Simulation summary

formula, symmetry, case, method, remark, result
Y3Al5O12 garnet, -, "Al-site As (AsAl), at the 16a Wyckoff position with 6 O nearest neighbours, average distance 1.92 Å", r2SCAN with HSE06 band edges, -, zero phonon line (hole capture at charge 0) 3.21 eV; relaxation energy (hole capture at charge 0) 1.34 eV; mean phonon energy (hole capture at charge 0) 66 meV; lower bound on the Huang Rhys factor (hole capture at charge 0) 20.1; classical barrier to nonradiative capture (hole capture at charge 0) 0.66 eV; emission width at 300 K (hole capture at charge 0) 0.76 eV
ferroelectric LiNbO3, -, Li-site Al (AlLi), DFT-HSE06, -, zero phonon line (hole capture at charge +1) 4.59 eV; relaxation energy (hole capture at charge +1) 0.74 eV; mean phonon energy (hole capture at charge +1) 88 meV; lower bound on the Huang Rhys factor (hole capture at charge +1) 8.4; classical barrier to nonradiative capture (hole capture at charge +1) 5.02 eV; emission peak if radiative (hole capture at charge +1) 3.85 eV
ZnO, -, interstitial Au atom (Au_i), DD-RSH-CAM, a lower state may be missing; a charge may not be stable; this method missed its lab check on levels, zero phonon line (electron capture at charge +2) 3.35 eV; relaxation energy (electron capture at charge +2) 0.96 eV; mean phonon energy (electron capture at charge +2) 49 meV; lower bound on the Huang Rhys factor (electron capture at charge +2) 19.7; classical barrier to nonradiative capture (electron capture at charge +2) 1.49 eV; emission peak if radiative (electron capture at charge +2) 2.39 eV
cubic BAs, F-43m, Cl on As's site, r2SCAN with HSE06 band edges, a lower state may be missing, zero phonon line (electron capture at charge +1) 0.92 eV; relaxation energy (electron capture at charge +1) 0.13 eV; mean phonon energy (electron capture at charge +1) 54 meV; lower bound on the Huang Rhys factor (electron capture at charge +1) 2.4; classical barrier to nonradiative capture (electron capture at charge +1) 1.20 eV; emission width at 300 K (electron capture at charge +1) 0.22 eV
macedonite (PbTiO3), -, Pb-site Ni (NiPb), r2SCAN with HSE06 band edges + a polaron self-interaction correction, this method missed its lab check on levels, zero phonon line (electron capture at charge +1) 2.06 eV; relaxation energy (electron capture at charge +1) 0.70 eV; mean phonon energy (electron capture at charge +1) 64 meV; lower bound on the Huang Rhys factor (electron capture at charge +1) 11.0; classical barrier to nonradiative capture (electron capture at charge +1) 0.66 eV; emission width at 300 K (electron capture at charge +1) 0.54 eV
GaSb, -, interstitial Zn atom (Zn_i), DFT-HSE06, an unsure finite-size correction; a lower state may be missing; this method missed its lab check on levels, zero phonon line (hole capture at charge 0) 0.44 eV; relaxation energy (hole capture at charge 0) 0.06 eV; emission peak if radiative (hole capture at charge 0) 0.39 eV; emission width at 300 K (hole capture at charge 0) 0.13 eV
Si, -, interstitial Mo atom (Mo_i), r2SCAN with HSE06 band edges, a lower state may be missing, zero phonon line (electron capture at charge +1) 0.77 eV; relaxation energy (electron capture at charge +1) 0.08 eV; mean phonon energy (electron capture at charge +1) 38 meV; lower bound on the Huang Rhys factor (electron capture at charge +1) 2.1; classical barrier to nonradiative capture (electron capture at charge +1) 1.48 eV; emission width at 300 K (electron capture at charge +1) 0.17 eV
sapphire (Al2O3), -, interstitial N atom (N_i), DD-RSH-CAM, a lower state may be missing; this method missed its lab check on levels, zero phonon line (hole capture at charge -1) 5.28 eV; relaxation energy (hole capture at charge -1) 2.16 eV; mean phonon energy (hole capture at charge -1) 80 meV; lower bound on the Huang Rhys factor (hole capture at charge -1) 26.8; classical barrier to nonradiative capture (hole capture at charge -1) 1.13 eV; emission peak if radiative (hole capture at charge -1) 3.12 eV
Cu2O, Pn-3m, Si on O's site, DFT-HSE06, -, zero phonon line (electron capture at charge 0) 1.10 eV; relaxation energy (electron capture at charge 0) 0.77 eV
2H-MoS2, P63/mmc, Mo-site vanadium, DFT-HSE06, this method missed its lab check on levels, zero phonon line (electron capture at charge 0) 1.28 eV; relaxation energy (electron capture at charge 0) 0.01 eV; emission peak if radiative (electron capture at charge 0) 1.27 eV; emission width at 300 K (electron capture at charge 0) 0.05 eV
GaP, -, P-site H (HP), r2SCAN with HSE06 band edges, -, zero phonon line (electron capture at charge +2) 1.43 eV; relaxation energy (electron capture at charge +2) 0.37 eV; mean phonon energy (electron capture at charge +2) 36 meV; classical barrier to nonradiative capture (electron capture at charge +2) 0.75 eV; emission width at 300 K (electron capture at charge +2) 0.35 eV
α-TeO2, P41212, Te-site Cr (CrTe), r2SCAN with HSE06 band edges, this method missed its lab check on levels, zero phonon line (electron capture at charge 0) 2.42 eV; relaxation energy (electron capture at charge 0) 1.26 eV; mean phonon energy (electron capture at charge 0) 73 meV; lower bound on the Huang Rhys factor (electron capture at charge 0) 17.2; classical barrier to nonradiative capture (electron capture at charge 0) 0.26 eV; emission width at 300 K (electron capture at charge 0) 0.76 eV
ZnInGaO4, R3m, Ga-site Re (ReGa), DFT-HSE06, -, zero phonon line (electron capture at charge +3) 1.97 eV; relaxation energy (electron capture at charge +3) 0.92 eV; mean phonon energy (electron capture at charge +3) 88 meV; lower bound on the Huang Rhys factor (electron capture at charge +3) 10.5; classical barrier to nonradiative capture (electron capture at charge +3) 0.30 eV; emission peak if radiative (electron capture at charge +3) 1.04 eV
greenockite (CdS), -, S-site N (NS), DD-RSH-CAM, this method missed its lab check on levels, zero phonon line (electron capture at charge 0) 1.64 eV; relaxation energy (electron capture at charge 0) 0.84 eV; mean phonon energy (electron capture at charge 0) 24 meV; lower bound on the Huang Rhys factor (electron capture at charge 0) 34.2; classical barrier to nonradiative capture (electron capture at charge 0) 0.19 eV; emission peak if radiative (electron capture at charge 0) 0.81 eV
alpha-GeSe, -, Ge-site Al (AlGe), r2SCAN+rVV10 with HSE06 band edges, this method missed its lab check on levels, zero phonon line (hole capture at charge -1) 0.75 eV; relaxation energy (hole capture at charge -1) 0.43 eV; mean phonon energy (hole capture at charge -1) 12 meV; lower bound on the Huang Rhys factor (hole capture at charge -1) 35.2; classical barrier to nonradiative capture (hole capture at charge -1) 0.06 eV
monoclinic ZrO2, P21/c, "C on O's site, on the 4e site with 3 Zr + 1 O neighbours at a mean 2.21 Å", DFT-HSE06, -, zero phonon line (electron capture at charge +4) 2.65 eV; relaxation energy (electron capture at charge +4) 1.11 eV; mean phonon energy (electron capture at charge +4) 87 meV; lower bound on the Huang Rhys factor (electron capture at charge +4) 12.7; classical barrier to nonradiative capture (electron capture at charge +4) 0.53 eV; emission peak if radiative (electron capture at charge +4) 1.54 eV